| Crystal | Symmetry | System | Functional | Remark | Result |
|---|---|---|---|---|---|
| monoclinic HfO<sub>2</sub> | - | complex formed by Cu in an interstitial position and S substituting for O (Cu<sub>i</sub>–S<sub>O</sub>), charge +2, spin 1/2, on the O site with 3 Hf at a mean 2.08 Å, about C1 symmetry, nucleus: Hf with 7 O at 2.06 to 2.21 Å and 1 Cu at 2.61 Å, 2.61 Å from the atom with the most spin | PBEsol on HSE06 geometries | hardly checked against measurements for such a metal; the isotropic part lacks core polarization | isotropic ¹⁷⁷Hf hyperfine coupling a -4.29 MHz; axial ¹⁷⁷Hf hyperfine coupling b (A∥ = a + 2b) -0.17 MHz |
| cubic Y<sub>2</sub>O<sub>3</sub> | Ia-3, #206 | complex formed by Zr substituting for Y and Ge substituting for Y (ZrY–GeY), lowest-energy configuration for each charge state | DFT-r2SCAN | its two charges lie on unlike sites or axes; not checked against measurements | transition level above valence band (0/-1) 4.00 eV; pressure coefficient of the transition level's height above the valence band (0/-1) 27 meV/GPa; pressure coefficient of the transition level's depth below the conduction band (0/-1) 0 meV/GPa |
| cleavage of SiH<sub>3</sub>Cl* into SiH<sub>3</sub>* + Cl* on a TaSi<sub>2</sub>(10-12) slab terminated by Si and pre-covered by 7.9 CH<sub>3</sub> per nm² | - | 1.53 nm² surface supercell | rev-vdW-DF2 | this method missed its lab check on clean surfaces' barriers; the layer has a lower arrangement that the search missed; the barrier may be far too high, as the path may not begin at the reactant's lowest pose; the saddle has no imaginary mode on a rigid slab; the surface itself rearranges; further bonds break past the saddle | energy of the transition state relative to the gas-phase reactant 0.53 eV; energy of the transition state less that on the clean surface, both relative to the gas 1.24 eV |
| intact Al-O bond near the Al<sub>2</sub>O<sub>3</sub>/4H-SiC interface on the (0001) face | - | 1.3 Å into the amorphous Al2O3 from interface 1, the Si face, (0001), of 4H-SiC against Al2O3, total charge 0, reaction: Al-O + H2 → Al-H + H-O | DFT-r2SCAN | one path at one site in one model; the bonds that change differ from those named; not checked against measurements | forward barrier 1.23 eV; reverse barrier 0.35 eV; reaction energy (final less initial state) 0.88 eV |
| amorphous multicomponent oxide with In, Ga and Zn cations in a mole ratio of 5:1:6 | - | O atom (bonded to 1 In and 3 Zn at 1.93 to 2.37 Å), defect-free, melt-quenched sample 7 | HSE06 on r²SCAN geometries | such values missed their lab check; a learned potential made the glass | quadrupole coupling C_Q of ¹⁷O 3.24 MHz |
| NiSi | Pnma, #62 | I hopping between interstitial positions, resting state: I_Si + kicked-out Si | r²SCAN+rVV10 on rescaled r²SCAN geometries | not checked against measurements; the lowest interstitial has a host atom off its site, which may take a high barrier to reach; the small cell strains the interstitial, raising its energy; the small cell strains the saddle, raising its energy | migration barrier for diffusion along [010] (without zero-point energy) 2.24 eV; migration barrier for diffusion along [010] (with zero-point energy from r2SCAN) 2.22 eV |
| V_Ga-H complex near the interface of Al$_{2}$O$_{3}$ on GaN(0001) | - | 0.8 Å into the GaN from interface 1, the Ga face, (0001), of GaN against Al2O3 | DFT-HSE06 | one site in one model; not checked against measurements | binding energy (positive if bound) relative to a free H atom (charge -1 before and after) 4.95 eV |
| non-crystalline Ga<sub>2</sub>O<sub>3</sub> | - | O atom (bonded to 3 Ga; 3.61 Å from the defect) at interstitial H (charge -1; as a hydroxyl; nearest metals Ga at 2.4 Å, Ga at 2.5 Å, Ga at 2.7 Å, Ga at 3.3 Å and Ga at 3.3 Å) | HSE06 on r²SCAN geometries | such values missed their lab check; a learned potential made the glass; metals trap two of the electrons; includes a lasting rearrangement of the glass | quadrupole coupling C_Q of ¹⁷O 5.57 MHz |
| one Ir atom on free-standing single-layer h-BN with a tetravacancy (one N and its three neighbours) having 6 H-terminated rim atoms, one H each | - | at the first-order saddle point of the penetration path | r²SCAN+rVV10 | - | distance from the sheet's mid-plane 1.39 Å; Bader charge of Ir -0.06 e |
| the reaction SiH3CH3* → SiH2CH3* + H* on Si-terminated Mo3Si(110) precovered with 17.7 Si per nm² | - | 1.35 nm² cell | optB88-vdW//rev-vdW-DF2 | the same calculation in rev-vdW-DF2 missed its lab check on clean surfaces' barriers; the search may have missed a lower arrangement of the layer; it binds differently on the clean surface | energy of the transition state less that on the clean surface, both relative to the gas 1.21 eV |
| amorphous indium-gallium oxide (2:1 In:Ga) | - | 11 non-hydroxyl O atoms (those within 4 Å of the defect) at interstitial H (charge -1; as a hydroxyl; nearest metals In at 2.4 Å, Ga at 2.4 Å, In at 2.6 Å, In at 2.6 Å and In at 3.1 Å) | DFT-r2SCAN | not checked against measurements; a learned potential made the glass; metals trap two of the electrons, and in HSE06 such forms are almost never as stable as charge +1; includes a lasting rearrangement of the glass; without the cell's charged background, about 0.2 eV higher per unit of positive charge | mean initial-state O 1s binding-energy shift (relative to the same atoms without the defect) 0.02 eV |
| gaseous CFBr3 | - | name: tribromofluoromethane | binary-encounter-Bethe (BEB) theory on G0W0 levels//ωB97X-D3(BJ) | not checked against measurements | electron-impact ionization rate coefficient (Maxwellian electrons, kT = 2 eV) 3.7e-16 m³/s; electron-impact ionization rate coefficient (Maxwellian electrons, kT = 3 eV) 3.3e-15 m³/s; electron-impact ionization rate coefficient (Maxwellian electrons, kT = 5 eV) 2.2e-14 m³/s; electron-impact ionization rate coefficient (Maxwellian electrons, kT = 10 eV) 1.1e-13 m³/s |